When Li5Fe4Si6O20 (space group P1) is calculated with r²SCAN+U, the volume is 11.9 Å³ per atom.
When MgS2O7 (space group No. 2) is calculated with HSE06, the theoretical least direct gap is 7.87 eV.
When AuSc3O6 (space group No. 2) is calculated with r2SCAN, the net magnetic moment is 0.00 μB per atom.
When Ho3AlC3 (space group No. 51) is calculated with r2SCAN, the volume is 17.5 Å³ per atom.
When AlTaO4 (space group No. 12) is calculated with HSE06, the theoretical least direct gap is 6.11 eV.
We ran r²SCAN+U on Fe2GeO5 (space group No. 2) and found that its formation energy is -1.75 eV per atom.
When Bi2Te3-type In2Te3 is calculated with rev-vdW-DF2, the net magnetic moment is 0.00 μB per atom.
We ran G0W0 from r²SCAN (with r²SCAN's spin-orbit coupling added) on Cs2Bi2O5 (space group No. 1) and found that its theoretical least direct gap by G0W0 with spin-orbit coupling is 3.96 eV and its theoretical excess of the least direct gap over the band gap by G0W0 with spin-orbit coupling is 0.17 eV.
When hexagonal YInO3 (space group No. 185) is calculated with G0W0 from r²SCAN (with r²SCAN's spin-orbit coupling added), the theoretical least direct gap by G0W0 with spin-orbit coupling is 4.32 eV and the theoretical excess of the least direct gap over the band gap by G0W0 with spin-orbit coupling is 0.31 eV.
We ran HSE06 on Nb2SbO6F (space group No. 74) and found that its theoretical band gap is 3.08 eV.
When C18H14O2N4 (space group C2/c) is calculated with G0W0 from r²SCAN, before the exciton, the theoretical band gap by G0W0, before the exciton is 5.17 eV.
We ran r2SCAN on Zr2RhAu3 (space group No. 99) and found that its bulk modulus is 169 GPa.